Computed values

formula, symmetry, theory, remark, ω_max(Γ) [cm⁻¹]
FeCoPt2, Pmmm, SevenNet-0 (machine-learned potential), without LO-TO splitting, 174